DFT results

thermal ALD of Ir on Ir(211) from IrCp(CO)2, then O3, then H2, doses: 10 Pa for 2 s then 100 Pa for 10 s then 100 Pa for 10 s, with 5 s purges
functional: a mean-field microkinetic model on optB88-vdW//rev-vdW-DF2 (worse than guessing on published processes)
remark: this model missed its lab check; every site acts as a step edge in the model; the precursor already loosens a ligand as it lands; the model has no sink for the precursor's carbon, so any that stays limits growth; self-limited growth
net Ir growth per cycle (100 °C): 0.17 atoms/nm²
net Ir growth per cycle (200 °C): 9.8 atoms/nm²
net Ir growth per cycle (300 °C): 12 atoms/nm²